1. Si-I, cadmium interstitial, charge +1, spin 1/2, about Td symmetry, nucleus: Si with 4 Si at 2.35 to 2.46 Å and 1 Cd at 2.80 Å, 2.8 Å from the atom with the most spin, mean of 6 alike: HSE06 hybrid DFT (remark: this charge is never the stable one; probably depends on the cell's size; the isotropic part lacks core polarization) eigenvalue of A(²⁹Si) closest to zero -18.7 MHz, ²⁹Si A-tensor principal component of second-largest magnitude -19.1 MHz, largest-magnitude principal component of A(²⁹Si) -19.3 MHz